DFT results

Q: What does PET-OMat-S (machine-learned potential) give for GeSn₉ (R3m, No. 160)?
A: The G_Hill is 19.66 GPa, the VRH Young's modulus is 49.97 GPa, the single-crystal elastic constant C11 is 66.20 GPa, the single-crystal elastic constant C12 is 24.07 GPa, the single-crystal elastic constant C13 is 18.34 GPa and the single-crystal elastic constant C33 is 72.98 GPa.

Task: estimate the DFT-PBEsol result for GaIn₄P₄Sb (Imm2, No. 44).
Answer: G_Hill 29.69 GPa, VRH Young's modulus 76.92 GPa, VRH Poisson's ratio 0.295, empirical Vickers hardness estimate 4.483 GPa, isotropic aggregate V_P 4.537 km s⁻¹ and polycrystalline transverse sound velocity 2.445 km s⁻¹

Task: estimate the MACE-MPA-0 (machine-learned potential) result for AlGa₄P₄As (Imm2, No. 44).
Answer: G_Hill 41.90 GPa, VRH Young's modulus 107.3 GPa, VRH Poisson's ratio 0.281, empirical Vickers hardness estimate 6.327 GPa, isotropic aggregate V_P 5.922 km s⁻¹ and polycrystalline transverse sound velocity 3.269 km s⁻¹

Task: estimate the SevenNet-l3i5 (machine-learned potential) result for Mo₄Nb₅Ta₃ (I4/mmm, No. 139).
Answer: G_Hill 23.59 GPa, VRH Young's modulus 68.12 GPa, largest normal-mode wavenumber at the simulation cell's Brillouin-zone center 206.2 cm^-1, energy of mixing ΔE_mix (reference states: Ta₂Mo and Nb₂Mo, both in space group P4/mmm) -0.564 meV/atom, VRH Poisson's ratio 0.444 and isotropic aggregate V_P 4.603 km s⁻¹

Q: What does MACE-MPA-0 (machine-learned potential) give for Sn₄Ag₄CaBa₃ (C2, No. 5)?
A: The G_Hill is 19.72 GPa, the VRH Young's modulus is 49.30 GPa, the largest normal-mode wavenumber at the simulation cell's Brillouin-zone center is 131.8 cm^-1, the energy of mixing ΔE_mix (reference states: BaAgSn and CaAgSn, both in space group Imm2) is 8.313 meV/atom, the VRH Poisson's ratio is 0.250 and the isotropic aggregate V_P is 3.041 km s⁻¹.

Q: What does PET-OMat-S (machine-learned potential) give for AgSbS (Pnma, No. 62)?
A: The G_Hill is 10.99 GPa, the VRH Young's modulus is 30.15 GPa, the VRH Poisson's ratio is 0.372, the isotropic aggregate V_P is 3.205 km s⁻¹, the polycrystalline transverse sound velocity is 1.446 km s⁻¹ and the Θ_D (elastic) is 160.7 K.

Task: estimate the DFT-PBEsol result for CsPN2 (Fd-3m).
Answer: G_Hill 127.6 GPa, VRH Young's modulus 307.5 GPa, single-crystal elastic constant C11 280.9 GPa, single-crystal elastic constant C12 120.5 GPa and single-crystal elastic constant C44 174.1 GPa

Task: estimate the DFT-PBEsol result for Al4SbAs3 (P21).
Answer: G_Hill 38.00 GPa, VRH Young's modulus 95.45 GPa, energy of mixing ΔE_mix (reference states: AlAs and AlSb, both in space group Pa3̄) 16.46 meV/atom, VRH Poisson's ratio 0.256, empirical Vickers hardness estimate 5.738 GPa and isotropic aggregate V_P 5.216 km s⁻¹

Q: What does PET-OMat-S (machine-learned potential) give for Ga2AsBi (I-42d)?
A: The G_Hill is 27.65 GPa, the VRH Young's modulus is 68.46 GPa, the single-crystal elastic constant C11 is 69.45 GPa, the single-crystal elastic constant C12 is 30.89 GPa, the single-crystal elastic constant C13 is 30.90 GPa and the single-crystal elastic constant C33 is 67.58 GPa.

Q: What does DFT (LDA) give for Al₂GaBAs₄ (P3m1, No. 156)?
A: The G_Hill is 45.32 GPa, the VRH Young's modulus is 115.2 GPa, the single-crystal elastic constant C11 is 142.9 GPa, the single-crystal elastic constant C12 is 54.81 GPa, the single-crystal elastic constant C13 is 41.09 GPa and the single-crystal elastic constant C33 is 200.8 GPa.

Q: What does DFT-PBEsol give for CuMgCsSe₂ (Cmme, No. 67)?
A: The G_Hill is 11.35 GPa, the VRH Young's modulus is 29.11 GPa, the VRH Poisson's ratio is 0.282, the isotropic aggregate V_P is 2.873 km s⁻¹ and the polycrystalline transverse sound velocity is 1.582 km s⁻¹.

Task: estimate the PET-MAD-S 1.6 (machine-learned potential) result for BiLaK₂Se₄ (P2/m, No. 10).
Answer: G_Hill 19.66 GPa, VRH Young's modulus 49.14 GPa, largest normal-mode wavenumber at the simulation cell's Brillouin-zone center 158.9 cm^-1, VRH Poisson's ratio 0.250, isotropic aggregate V_P 3.473 km s⁻¹ and polycrystalline transverse sound velocity 2.006 km s⁻¹

Q: What does DFT-PBEsol give for InAuS₂ (R3̄m, No. 166)?
A: The G_Hill is 14.61 GPa, the VRH Young's modulus is 40.85 GPa, the single-crystal elastic constant C11 is 74.61 GPa, the single-crystal elastic constant C12 is 36.33 GPa and the single-crystal elastic constant C13 is 57.23 GPa.

Task: estimate the PET-OMAD-S (machine-learned potential) result for SnIn₂Se (I4̄2d, No. 122).
Answer: G_Hill 13.20 GPa, VRH Young's modulus 35.62 GPa, single-crystal elastic constant C11 49.50 GPa, single-crystal elastic constant C12 35.21 GPa, single-crystal elastic constant C13 33.09 GPa and single-crystal elastic constant C33 51.27 GPa

Task: estimate the PET-OMAD-S (machine-learned potential) result for Pb₇S₅Se₂ (R3̄m, No. 166).
Answer: G_Hill 24.45 GPa, VRH Young's modulus 63.39 GPa, single-crystal elastic constant C11 83.96 GPa, single-crystal elastic constant C12 28.22 GPa, single-crystal elastic constant C13 43.67 GPa and single-crystal elastic constant C33 67.48 GPa

Task: estimate the PET-MAD-S 1.6 (machine-learned potential) result for Lu₂AsTe (R3̄m, No. 166).
Answer: G_Hill 46.03 GPa, VRH Young's modulus 115.3 GPa, single-crystal elastic constant C11 136.3 GPa, single-crystal elastic constant C12 37.53 GPa, single-crystal elastic constant C13 58.20 GPa and single-crystal elastic constant C33 119.8 GPa

Task: estimate the PET-OMat-S+D3(BJ) (machine-learned potential) result for Mg4Zn4Se3S5 (P1).
Answer: G_Hill 21.42 GPa, VRH Young's modulus 57.63 GPa, largest normal-mode wavenumber at the simulation cell's Brillouin-zone center 366.0 cm^-1, energy of mixing ΔE_mix (reference states: MgZnS₂ and MgZnSe₂, both in space group Pna21) 1.236 meV/atom, VRH Poisson's ratio 0.345 and isotropic aggregate V_P 5.048 km s⁻¹

Q: What does PET-OMAD-S (machine-learned potential) give for SnGa₂Sr₃Si (Imm2, No. 44)?
A: The G_Hill is 27.74 GPa, the VRH Young's modulus is 67.34 GPa, the VRH Poisson's ratio is 0.214, the isotropic aggregate V_P is 4.051 km s⁻¹, the polycrystalline transverse sound velocity is 2.444 km s⁻¹ and the Θ_D (elastic) is 264.8 K.

Task: estimate the MACE-MPA-0 (machine-learned potential) result for SnAg₅ (C2, No. 5).
Answer: G_Hill 19.01 GPa, VRH Young's modulus 51.92 GPa, single-crystal elastic constant C11 91.33 GPa, single-crystal elastic constant C12 59.19 GPa, single-crystal elastic constant C13 44.97 GPa and single-crystal elastic constant C33 98.64 GPa

Q: What does PET-OMAD-S (machine-learned potential) give for CaLiPb (I4/mmm)?
A: The G_Hill is 13.99 GPa, the VRH Young's modulus is 36.21 GPa, the single-crystal elastic constant C11 is 47.40 GPa, the single-crystal elastic constant C12 is 19.72 GPa, the single-crystal elastic constant C13 is 22.31 GPa and the single-crystal elastic constant C33 is 40.28 GPa.

Task: estimate the PET-OMat-S (machine-learned potential) result for Zn6HgS6Se (R3m).
Answer: G_Hill 29.91 GPa, VRH Young's modulus 77.50 GPa, single-crystal elastic constant C11 107.5 GPa, single-crystal elastic constant C12 42.10 GPa, single-crystal elastic constant C13 36.33 GPa and single-crystal elastic constant C33 124.5 GPa

Q: What does DFT-PBEsol give for BaAg₂GeCl₆ (R3, No. 146)?
A: The G_Hill is 4.79 GPa, the VRH Young's modulus is 13.62 GPa, the single-crystal elastic constant C11 is 36.00 GPa, the single-crystal elastic constant C12 is 28.14 GPa and the single-crystal elastic constant C13 is 25.98 GPa.

Q: What does SevenNet-l3i5 (machine-learned potential) give for Li₂KPO₃S (Cm, No. 8)?
A: The G_Hill is 15.47 GPa, the VRH Young's modulus is 38.91 GPa, the VRH Poisson's ratio is 0.258, the isotropic aggregate V_P is 4.527 km s⁻¹, the polycrystalline transverse sound velocity is 2.587 km s⁻¹ and the Θ_D (elastic) is 349.1 K.

Task: estimate the DFT-PBEsol result for Tl₃AgP₂Se₂ (P4̄m2, No. 115).
Answer: G_Hill 17.21 GPa, VRH Young's modulus 46.47 GPa, single-crystal elastic constant C11 79.25 GPa, single-crystal elastic constant C12 31.29 GPa, single-crystal elastic constant C13 44.76 GPa and single-crystal elastic constant C33 65.13 GPa